We ran rev-vdW-DF2 on Si-terminated C54-TiSi2(111) with one Ti atom 4.7 Å below the surface replaced by Ir (cell edges a₀ < b₀ < c₀) (remark: the clean surface is partly reconstructed) and found that its Ir z-coordinate relative to the top atoms of the clean slab (positive towards vacuum) is -4.78 Å, its Ir displacement from the ideal lattice site is 0.09 Å, its shortest d(Ir–Si) is 2.51 Å, its Bader charge on Ir is -1.21 e and its max. host atom displacement is 0.16 Å.

When a free pair of neutral vanadium and tungsten atoms (lowest state identified, atoms colliding head-on, vs. initial relative kinetic energy) is calculated with scalar-relativistic LDA (remark: not checked against measurements; lacks spin-orbit coupling, which matters here), the minimum approach distance at an energy of 1 eV is 1.474 Å, the minimum approach distance at an energy of 3 eV is 1.440 Å, the minimum approach distance at an energy of 10 eV is 1.355 Å, the minimum approach distance at an energy of 30 eV is 1.224 Å and the minimum approach distance at an energy of 100 eV is 1.028 Å.